Calculated properties

[rev-vdW-DF2] atomic I adsorbed on Ni/Si-terminated NiSi(111) precovered with 1.9 acac per nm², 1.54 nm² cell, acac: acetylacetonate: shortest I–Si bond length between adsorbate and surface = 2.57 Å
[rev-vdW-DF2] I atom on Ni-terminated δ-Ni2Si(100) with axes b < a < c and a precoverage of 15.3 Si atoms nm⁻², periodic surface cell of 1.05 square nanometres: shortest I–Si bond length between adsorbate and surface = 2.57 Å